Pd3Pt12Ga [No. 123] by r2SCAN → E_form -0.13 eV atom⁻¹
Rb2Y4Cu4S9 [C2/m] by r2SCAN → average volume per atom 21.7 Å³/atom
ZrTaNb [I4mm] by r2SCAN → resistivity–mean free path product along the worst axis 11.5 ×10⁻¹⁶ Ω m²
Ba3Al2Bi4 [C2/c] by r²SCAN+rVV10 → electron effective mass 0.43 m_e
SrCuGa2Al [No. 119] by r2SCAN → Cu 3d orbital occupancy per atom 9.7, centre of gravity of the occupied Cu 3d states with respect to the Fermi energy -2.97 eV, Ga 4s orbital occupancy per atom 1.2, centre of gravity of the occupied Ga 4s states with respect to the Fermi energy -6.58 eV, Ga 4p orbital occupancy per atom 2.7, centre of gravity of the occupied Ga 4p states with respect to the Fermi energy -2.45 eV
LiNpF4 [No. 15] by r²SCAN+U → theoretical min. direct gap 3.01 eV, theoretical E_gap with SO coupling 2.82 eV
Pt2Te3Se [No. 12] by r²SCAN+rVV10 → average Bader volume per Pt atom 20.4 Å^3, average Bader volume per Te atom 26.4 Å^3, average Bader volume per Se atom 23.5 Å^3
Cs2VW3O12 [R-3m] by HSE06 → largest sphere-integrated V moment magnitude 0.78 μB